Computed values

When WMo<sub>3</sub>Se<sub>4</sub>Te<sub>4</sub> in Cm is calculated with DFT (LDA), the theoretical electronic band gap is 0.7 eV.
When intermetallic Ta<sub>3</sub>Nb<sub>4</sub>Mn in P4/mmm is calculated with DFT (r2SCAN), the theoretical electronic band gap is 0.0 eV.
We ran optB88-vdW on intermetallic Ca<sub>2</sub>Ag<sub>2</sub>Zn in C2/m and found that its theoretical electronic band gap is 0.0 eV.
When the (100) surface of Ti2Ge in P4/nmm (11.0 Å film) is calculated with optB88-vdW, the theoretical electronic band gap is 0.0 eV.
When MnPt<sub>2</sub>O<sub>6</sub> (manganese platinum oxide) in P-31m is calculated with B3PW91, the theoretical electronic band gap is 2.7 eV.
We ran N12 on intermetallic Ca<sub>5</sub>Zn<sub>4</sub>Ga in P4/mmm and found that its theoretical electronic band gap is 0.0 eV.
We ran hybrid DFT (HSE06) on a (100) slab of intermetallic Au<sub>6</sub>Sn<sub>3</sub>Bi in Cmc2<sub>1</sub> (9.3 Å film) and found that its theoretical electronic band gap is 0.0 eV.
When the (11-20) surface of SrBeSbH in P3m1 (4.2 Å film) is calculated with HISS+SOC, the theoretical electronic band gap is 2.1 eV.
When Rh<sub>2</sub>Ni<sub>2</sub>AsP in P4mm is calculated with HSEsol, the theoretical electronic band gap is 0.0 eV.
When the (10-10) surface of LaPdAg2In4 in R-3m (4.0 Å film) is calculated with DFT (PBEsol), the theoretical electronic band gap is 0.0 eV.
When CaSbF<sub>6</sub> in R-3 is calculated with DFT (r2SCAN), the theoretical electronic band gap is 0.0 eV.
We ran PBEsol+SOC on TaVSi in P-62m and found that its theoretical electronic band gap is 0.0 eV.
We ran TASK on a (101) slab of BaFe<sub>2</sub>Se<sub>4</sub> (barium iron selenide) in I4/m (8.6 Å film) (remark: not the ground state; doubtful: the gap is so narrow that the bands may be crossed or inverted) and found that its theoretical electronic band gap is 0.1 eV.
We ran HISS on a (100) slab of TlSe-type In<sub>0.5</sub>Ga<sub>0.5</sub>Se in I4/mcm (12.2 Å film) and found that its theoretical electronic band gap is 0.0 eV.
When the (100) surface of MgHgS2 in Pna21 (3.5 Å film) is calculated with DFT (r2SCAN), the theoretical electronic band gap is 2.5 eV.
We ran DFT (PBEsol) on the (100) surface of Mg2ScZn in I4/mmm (6.8 Å film) and found that its theoretical electronic band gap is 0.0 eV.
When GaAlSeS in P3m1 is calculated with r2SCAN+D3(BJ), the theoretical electronic band gap is 1.6 eV.
We ran hybrid DFT (HSE06) on a (11-20) slab of intermetallic IrCo<sub>2</sub>NiGa<sub>4</sub> in R-3m (8.2 Å film) and found that its theoretical electronic band gap is 0.0 eV.
When a (110) thin film of Pd<sub>8</sub>Te (palladium telluride) (about 12 Å thick) is calculated with DFT (PBEsol), the theoretical electronic band gap is 0.0 eV.
We ran hybrid DFT (HSE06) on a (010) slab of intermetallic Y<sub>6</sub>Zn<sub>5</sub>Al in Cmmm (22.5 Å film) and found that its theoretical electronic band gap is 0.0 eV.
When intermetallic CoAgAl in I4mm is calculated with hybrid DFT (HSE06), the theoretical electronic band gap is 0.0 eV.
We ran hybrid DFT (HSE06) on ScIn<sub>2</sub>GaO<sub>6</sub> (scandium indium gallium oxide) in R3 and found that its theoretical electronic band gap is 4.0 eV.
When intermetallic PdPtNi<sub>2</sub>Sn<sub>4</sub> in P4mm is calculated with vdW-DF2, the theoretical electronic band gap is 0.0 eV.
When LiAgCdGeSe3Te in P1 is calculated with mBJ, the theoretical electronic band gap is 1.3 eV.
When a (101) slab of Ti<sub>5</sub>Te<sub>4</sub> (titanium telluride) in I4/m (13.8 Å film) is calculated with hybrid DFT (HSE06), the theoretical electronic band gap is 0.0 eV.
We ran HSE12s on InAu2Sb in R-3m and found that its theoretical electronic band gap is 0.0 eV.
We ran DFT (r2SCAN) on a (100) slab of Bi<sub>2</sub>Se<sub>3</sub> (bismuth selenide) in P2<sub>1</sub>/m (7.2 Å film) and found that its theoretical electronic band gap is 1.4 eV. In experiments on bulk Bi2Se3 (tetradymite, R-3m), the band gap is 0.27 eV (298 K).
We ran evGW@r2SCAN on Cu<sub>2</sub>NbVO<sub>6</sub> (copper niobium vanadium oxide) in R3 and found that its theoretical electronic band gap is 1.3 eV.
When V3Fe4Ga in Pmmm is calculated with vdW-DF-cx, the theoretical electronic band gap is 0.0 eV.
We ran DFT (PBEsol) on a (110) slab of intermetallic IrCo<sub>4</sub>Al<sub>5</sub> in P4/mmm (4.1 Å film) and found that its theoretical electronic band gap is 0.0 eV.
We ran hybrid DFT (HSE06) on MgBeZn<sub>2</sub>O<sub>4</sub> (magnesium beryllium zinc oxide) in I-42m and found that its theoretical electronic band gap is 4.0 eV.
When Ca5Au4In in P4/mmm is calculated with HSE12s, the theoretical electronic band gap is 0.0 eV.